DFT results

1. Ge(100)(2×1) with 0.5 ML OH and 0.5 ML H paired on each dimer, with OH confined to one side of the row, surface Ge atom (bonded to H and 2 Ge, and to N of the adsorbate; 1.7 Å below the adsorbate-free surface's top heavy atom) beside reacted NF3 (split into F2N (on Ge) and F (on Ge)), areal coverage of 0.78 per square nanometer: r²SCAN+rVV10 (remark: other products may be lower) germanium–hydrogen bond length 1.53 Å, bond length d(Ge-Ge) 2.43 Å, Ge–N(ads) bond length 1.97 Å